DFT results

When Rb2Zn2O3 in No. 55 (gap: HSE06, wavelength: 589, thickness: 500) is calculated with r2SCAN with independent particles and HSE06's gap, where absorption reaches 1 per μm, the E(α = 1 μm⁻¹) is 2.75 eV.
When Ba2HfSbO6 in No. 160 (gap: G0W0, wavelength: 589, thickness: 500) is calculated with r2SCAN with independent particles and G0W0's gap, where absorption reaches 1 per μm (remark: by direct transitions alone, 0.04 eV above the indirect gap), the E(α = 1 μm⁻¹) is 3.91 eV.
We ran r2SCAN+rVV10 with independent particles and HSE06's gap, where absorption reaches 1 per μm on LaSi2P6 in No. 36 and found that its E(α = 1 μm⁻¹) is 1.50 eV.
When NaNbO2 in No. 194 is calculated with r2SCAN+rVV10 with independent particles and HSE06's gap, where absorption reaches 1 per μm (remark: by direct transitions alone, 0.29 eV above the indirect gap), the E(α = 1 μm⁻¹) is 2.58 eV.
We ran r2SCAN with independent particles and HSE06's gap, where absorption reaches 1 per μm on KBaGeP2 in No. 69 (gap: HSE06, wavelength: 589, thickness: 50) (remark: by direct transitions alone, 0.15 eV above the indirect gap) and found that its E(α = 1 μm⁻¹) is 1.20 eV.
We ran r2SCAN+rVV10 with independent particles and HSE06's gap, where absorption reaches 1 per μm on YCuSe2 in No. 156 (remark: by direct transitions alone, 0.59 eV above the indirect gap) and found that its E(α = 1 μm⁻¹) is 2.55 eV.
When CsInBr2Cl in I4/mmm is calculated with r2SCAN+rVV10 with independent particles and HSE06's gap, where absorption reaches 1 per μm (remark: by direct transitions alone, 0.75 eV above the indirect gap), the E(α = 1 μm⁻¹) is 2.11 eV.
When InBr3 in C2/m is calculated with r2SCAN+rVV10 with independent particles and HSE06's gap, where absorption reaches 1 per μm (remark: by direct transitions alone, 0.18 eV above the indirect gap), the E(α = 1 μm⁻¹) is 3.86 eV.
When Ge2SCl2 in No. 63 is calculated with r2SCAN+rVV10 with independent particles and r2SCAN+rVV10's gap, where absorption reaches 1 per μm, the E(α = 1 μm⁻¹) is 0.72 eV.
When m-Ag2Mo2O7 is calculated with r2SCAN with independent particles and HSE06's gap, where absorption reaches 1 per μm (remark: by direct transitions alone, 0.03 eV above the indirect gap), the E(α = 1 μm⁻¹) is 3.23 eV.
When Na2AuAs in No. 63 is calculated with r2SCAN+rVV10 with independent particles and r2SCAN+rVV10's gap, where absorption reaches 1 per μm (remark: by direct transitions alone, 0.32 eV above the indirect gap), the E(α = 1 μm⁻¹) is 0.78 eV.
When LiCu2VS4 in P-42m is calculated with r2SCAN+rVV10 with independent particles and HSE06's gap, where absorption reaches 1 per μm (remark: by direct transitions alone, 0.70 eV above the indirect gap), the E(α = 1 μm⁻¹) is 2.63 eV.
We ran r2SCAN+rVV10 with independent particles and HSE06's gap, where absorption reaches 1 per μm on RbLiPb2Te3 in No. 160 (gap: HSE06, wavelength: 589, thickness: 500) (remark: by direct transitions alone, 0.07 eV above the indirect gap) and found that its E(α = 1 μm⁻¹) is 2.00 eV.
We ran r2SCAN with independent particles and G0W0's gap, where absorption reaches 1 per μm on BaAlSnH in No. 156 (remark: by direct transitions alone, 0.51 eV above the indirect gap) and found that its E(α = 1 μm⁻¹) is 1.70 eV.
We ran r2SCAN with independent particles and r2SCAN's gap, where absorption reaches 1 per μm on Na2PdTe2 in No. 36 (gap: own, wavelength: 2000, thickness: 500) (remark: by direct transitions alone, 0.53 eV above the indirect gap) and found that its E(α = 1 μm⁻¹) is 1.22 eV.
When rhombohedral RbGeI3 in R3m is calculated with r2SCAN+rVV10 with independent particles and r2SCAN+rVV10's gap, where absorption reaches 1 per μm, the E(α = 1 μm⁻¹) is 0.92 eV.